Computed values

Task: estimate the r2SCAN with spin-orbit coupling, by independent particles and with the shift to HSE06's gap result for CdSnAsP in I212121 (gap: HSE06, wavelength: 589, thickness: 500) (remark: rough).
Answer: absorption coefficient at 589 nm with SOC 12.86 per μm